According to r²SCAN shifted to the HSE06 gap, orthorhombic Rb2ReO2F4 in Cmc21 has a refractive index along the a axis at 589 nm of 1.93, an index of refraction along b at a wavelength of 589 nm of 1.58 and a n (E ∥ c, λ = 589 nm) of 1.65.

According to r²SCAN shifted to the HSE06 gap, orthorhombic RbPO3 in Pnma has a refractive index along the a axis at 589 nm of 1.50, an index of refraction along b at a wavelength of 589 nm of 1.53 and a n (E ∥ c, λ = 589 nm) of 1.52.

According to r²SCAN shifted to the HSE06 gap with spin–orbit coupling, orthorhombic PbAsO2Cl in P212121 has a refractive index along the a axis at 589 nm of 2.17, an index of refraction along b at a wavelength of 589 nm of 2.20 and a n (E ∥ c, λ = 589 nm) of 2.17.

According to r²SCAN shifted to the HSE06 gap, Li4Pb3O8 in R-3m has an ordinary refractive index at 589 nm of 2.15 and a n (E ∥ c, λ = 589 nm) of 2.03.

According to r²SCAN+rVV10 shifted to the HSE06 gap, AlSiS in R-3m has an ordinary refractive index at 589 nm of 2.91 and a n (E ∥ c, λ = 589 nm) of 2.82.

According to r²SCAN+rVV10 shifted to the HSE06 gap, triclinic Er6CoBr10 in P-1 has a principal refractive index at 589 nm (38° from a) of 2.27, a n (λ = 589 nm, E at 32° to c) of 2.44 and a refractive index at 589 nm nearly normal to the ac plane of 2.62.

At the r²SCAN+rVV10 shifted to the HSE06 gap level, AgHgSBr in Pmma shows a refractive index along the a axis at 589 nm of 2.49, an index of refraction along b at a wavelength of 589 nm of 2.38 and a n (E ∥ c, λ = 589 nm) of 2.50.

At the r²SCAN+rVV10 shifted to the HSE06 gap level, monoclinic SrCuScTe3 in P21/m shows a principal refractive index at 589 nm (37° from a) of 3.22, an index of refraction along b at a wavelength of 589 nm of 3.77 and a n (λ = 589 nm, E at 51° to c) of 4.20.

According to r²SCAN shifted to the HSE06 gap, monoclinic Ca7Ge2NbN9 in P21/m has a n (λ = 589 nm, E at 27° to c) of 2.36, a principal refractive index at 589 nm (24° from a) of 2.43 and an index of refraction along b at a wavelength of 589 nm of 2.45.

At the r²SCAN shifted to the HSE06 gap with spin–orbit coupling level, tetragonal ZnPt(CN)4 in P42/mcm shows an ordinary refractive index at 589 nm of 1.68 and a n (E ∥ c, λ = 589 nm) of 1.83.

At the r²SCAN shifted to the HSE06 gap level, monoclinic Fr2Pu2O7 in C2/m shows a refractive index along c* at a wavelength of 589 nm of 2.10, an index of refraction along b at a wavelength of 589 nm of 2.33 and a refractive index along the a axis at 589 nm of 2.51.

At the r²SCAN+rVV10 shifted to the HSE06 gap level, monoclinic ordered ScBr0.5Cl1.5 in C2/m shows an index of refraction along b at a wavelength of 589 nm of 1.00, a n (λ = 589 nm, E at 5° to c) of 1.65 and a refractive index at 589 nm nearly normal to the bc plane of 1.92.